bare W(110), surface W atom (bonded to H and 10 W; level with the adsorbate-free surface's top heavy atom; one of 2 alike) beside the adsorbed product of the step Et* → CH2=CH2* + H* (earlier: Et is adsorbed alone), coverage 0.88 per nm² by r2SCAN ΔSCF on r2SCAN+rVV10 geometries (remark: its lab check passed, but had no case like this; the product may have lower forms) => E_B(W 4f7/2) (E_F = 0, calibrated to one experimental line) 31.19 eV, tungsten 4f7/2 core-electron binding energy shift (ΔCEBE) from the same level in the substrate -0.20 eV, W 4f7/2 XPS shift due to initial-state effects, measured from the substrate's own peak -0.06 eV, W 4f7/2 final-state shift vs. the substrate line -0.14 eV
α-cristobalite SiO2(101) with 4.9 single silanols per nm², W atom (bonded to 5 Cl, and to O of the surface) of intact adsorbed WCl5, coverage 0.61 per nm² by r2SCAN ΔSCF on r2SCAN+rVV10 geometries (remark: its lab check passed, but had no case like this; its calibration, in a metal, may not carry over; about the mean of a spin-split line; less sure for a transition metal in a compound) => E_B(W 4f7/2) (adsorbate-free surface E_vac = 0, calibrated to one experimental line) 41.03 eV
a-HfO2 between two W(110) contacts (6.2 extra O/nm²), W atom (bonded to 1 H at 1.85 Å, 2 O at 2.14 to 2.18 Å and 6 W at 2.70 to 3.29 Å; bonded to the added H; in the electrode's outer plane) at interstitial H (1.2 Å outside the electrode's outer plane) in a stack by r2SCAN ΔSCF (remark: atoms' shifts narrowly missed their lab check; one small model of the interface; the stack has a lower, rebuilt form) => W 4f7/2 core-electron binding energy (CEBE) from the Fermi level, with one-line calibration to experiment 31.54 eV, W 4f binding energy shift with respect to the average peak position within the electrode without the defect 0.46 eV